First-principles data

DFT (PBEsol) gives the Sn_Al defect (next to 8 Al, 2 W and 2 Zr) in monoclinic ZrWAl6 (C2/m) (under +1% of biaxial strain in the (001) plane ({101} on the underlying tetragonal axes), 2.78% Sn) an a-axis length of 9.490 Å, a b-axis length of 3.883 Å, a c lattice constant of 7.685 Å, an average bond length at the dopant site (12 nearest neighbors) of 2.911 Å and a per-atom volume change ΔV/V0 of 0.377 %.

r2SCAN meta-GGA predicts that the P_Se defect in rock salt YSe (Fm-3m) (25% P) has an a-axis length of 5.735 Å, an average bond length at the dopant site (6 nearest neighbors) of 2.867 Å and a per-atom volume change ΔV/V0 of -1.278 %.

DFT (PBE) gives the Zn_Ge defect (next to 2 Ir and 2 Pd) in tetragonal La2Pd3IrGe4 (P4mm) (12.5% Zn) an a-axis length of 4.384 Å, a c lattice constant of 10.22 Å, an average bond length at the dopant site (4 nearest neighbors) of 2.580 Å and a per-atom volume change ΔV/V0 of -0.102 %.

DFT (PBEsol) gives the N_O defect in tetragonal Ag2O (P4_2/nnm) (under -0.8% of biaxial strain in the (001) plane, 12.5% N) an a-axis length of 4.666 Å, an average bond length at the dopant site (4 nearest neighbors) of 1.977 Å and a per-atom volume change ΔV/V0 of -0.914 %.

r2SCAN meta-GGA gives P substituting for Se (site 3 of 3) in Zn2SSe (P3m1) (16.7% P) an a-axis length of 3.878 Å, a c lattice constant of 19.25 Å, an average bond length at the dopant site (4 nearest neighbors) of 2.383 Å and a per-atom volume change ΔV/V0 of -1.092 %.

DFT (PBEsol) predicts that the Pb_Ga defect in monoclinic Sc2InGaN4 (P2_1/m) (1 in 4) has an a-axis length of 5.544 Å, a b-axis length of 3.185 Å, a c lattice constant of 10.55 Å, an average bond length at the dopant site (6 nearest neighbors) of 2.323 Å and a per-atom volume change ΔV/V0 of 3.677 %.

r²SCAN+D3(BJ) gives monoclinic WHfSe4 (Cm) an a-axis length of 13.08 Å, a b-axis length of 3.437 Å, a c lattice constant of 6.053 Å, a mass density of 8.396 g/cm³, an average distance from each atom to its closest neighbor of 2.571 Å and an interaxial angle β in the conventional cell of 99.69 °.

r2SCAN meta-GGA gives MgO an a-axis length of 4.195 Å, a mass density of 3.626 g/cm³, an average distance from each atom to its closest neighbor of 2.098 Å and an average distance d_avg from Mg to the 6 nearest atoms of 2.098 Å. Measurements on it find a = 4.211 Å (rock salt) and a density of 3583 kg/m³ (periclase).

DFT (PBE) predicts that Cd2Be3S4Te (Cm) has an a-axis length of 6.548 Å, a b-axis length of 3.781 Å and a c lattice constant of 16.52 Å.

DFT (PBE) predicts that the Hf_Nb defect in tetragonal NbW2CrP2 (P4mm) (1 in 4) has an a-axis length of 3.198 Å, a c lattice constant of 8.667 Å and a per-atom volume change ΔV/V0 of 1.067 %.

PBE+D3(BJ) predicts that HfVSe4 (P2/m) has an a-axis length of 5.932 Å, a b-axis length of 3.532 Å, a c lattice constant of 6.139 Å, a mass density of 7.040 g/cm³, an average distance from each atom to its closest neighbor of 2.549 Å and an interaxial angle β in the conventional cell of 90.11 °.

DFT (PBEsol) predicts that a (0001)-oriented slab of Y (about 11 Å thick) has an a-axis length of 3.593 Å, an average distance from each atom to its closest neighbor of 3.432 Å and a thickness t measured between outermost atomic centres of 8.306 Å.